First-principles data

TlMnFeF6 (space group C2/c) was studied in PBE+U, where its magnetic moment per atom equals 0.00 Bohr magnetons per atom.
Within r2SCAN, Cr2MnO8Zn2 (space group P21/c) is found to have a magnetic moment per atom of 0.54 Bohr magnetons per atom.
ClHNi4 (space group P2/m) was studied in revPBE, where its magnetic moment per atom equals 0.39 Bohr magnetons per atom.
Within r2SCAN, FO4SeV (space group C2/c) is found to have a magnetic moment per atom of 0.29 Bohr magnetons per atom.
A freestanding sheet of CrSe2 (+4% in-plane uniaxial strain perpendicular to the shortest lattice vector) was studied in LDA, where its magnetic moment per atom equals 0.71 Bohr magnetons per atom.
NiSiV (space group F-43m) (+4.5% (111) biaxial strain) was studied in PBEsol, where its magnetic moment per atom equals 0.31 Bohr magnetons per atom.
Within PBE+U, CsCoCrF6 (space group C2/m) is found to have a magnetic moment per atom of 0.33 Bohr magnetons per atom.
FeLa3O8Sn (space group Cmcm) was studied in PBE+U, where its magnetic moment per atom equals 0.39 Bohr magnetons per atom.
Within r2SCAN, O5RuW (space group I4mm) ([100]–[001] shear strain: +2.25%) is found to have a magnetic moment per atom of 0.22 Bohr magnetons per atom.
Within WC, LiNiAl2 (space group Fm-3m) (on the lattice of LiIrAl2) is found to have a magnetic moment per atom of 0.00 Bohr magnetons per atom.
Mo2ReS8V (space group P-6m2) (+2% biaxial strain parallel to (0001), zero out-of-plane strain) was studied in PBE+D3(BJ), where its magnetic moment per atom equals 0.11 Bohr magnetons per atom.
yavapaiite-type BaMoO8P2 (uniaxial strain ∥ [001]: -2%) was studied in LDA, where its magnetic moment per atom equals 0.17 Bohr magnetons per atom.
Within LDA, AlFe2Mo (space group I4/mmm) (+1.5% (001) biaxial strain) is found to have a magnetic moment per atom of 0.00 Bohr magnetons per atom.
Ba5Ni2O14V3 (space group P-3m1) was studied in PBE+U, where its magnetic moment per atom equals 0.21 Bohr magnetons per atom.
Within HSE06, H2CoSeO5 (space group C2/c) is found to have a magnetic moment per atom of 0.33 Bohr magnetons per atom.
As3Mn4Na4P (space group Pmm2) (in the ferromagnetic phase) was studied in optB88-vdW, where its magnetic moment per atom equals 0.50 Bohr magnetons per atom.